With r2SCAN+rVV10, we obtain for the reaction Si-H + H2S → Si-SH + H2 of one molecule with one Si-H bond in amorphous hydrogenated silicon with 10 at.% hydrogen content (simulated as H$_{12}$Si$_{108}$) (chosen typical bond 1.5 Å, attacked Si 1×H + 3×Si, leaving H 1×Si) (remark: barely checked against measurements; a learned potential made the glass; other bonds change too; probably about 0.2 eV too low, to judge by coupled cluster on molecules; includes the molecule's move from another atom, where it may react more easily) an E$_{TS}$ − E(lowest state of the molecule beside the bond) of 2.23 eV.
Calculations on the ligand transfer F* + Hacac → acac* + HF, which hands acac to the added Ga atom (originally bonded to 6 F) on GaF$_{3}$(01-12) carrying one additional GaF$_{3}$ formula unit (periodic surface cell, 2.01 nm² in area) with HSE06-D3(BJ)//r2SCAN+rVV10 (remark: r2SCAN+rVV10 missed its lab check on barriers; a bond has opened before the start, over an unknown barrier; a higher saddle may lie on the way; the barrier may be largely the molecule's release from another site) yield an activation energy from the adsorbed state of 1.38 eV, an energy of the TS referenced to the separated reactants of -0.60 eV and a reverse reaction barrier with the products still adsorbed of 0.27 eV.
Calculations on the reaction SbH3(g) → SbH2* + H* (dissociative adsorption; SbH2 goes to the Sn atom and H to the Ge atom) at the two atoms of one dimer (bare Ge and bare Sn) on otherwise H-saturated Ge(001)(2×1) (slab model with a 2.56 nm² lateral cell) with HSE06-D3(BJ)//r2SCAN+rVV10 with a ωB97M-V cluster correction (remark: r2SCAN+rVV10 missed its lab check on barriers; one fragment hasn't reached its own site) yield an activation energy from the adsorbed state of 0.66 eV and an apparent barrier referenced to separated reactants of -0.25 eV.
With RPBE//r2SCAN+rVV10, we obtain for the etch step (*Si)(*SiH)2Si(OCH3) + HCl(g) → (*Si)(*SiH)SiCl(OCH3) + *SiH2 (HCl breaking the Si-Si chain bond) on (110)-oriented silicon in which every top surface atom carries one H atom (simulation box with 1.25 nm² in-plane area) (remark: r2SCAN+rVV10 missed its lab check on barriers) an activation energy from the adsorbed state of 1.69 eV, a ΔE‡ measured from the separated reactants of 1.80 eV, an activation energy of the reverse reaction of 0.74 eV and an overall reaction barrier, taken as the greatest climb from any state to one after it of 1.80 eV.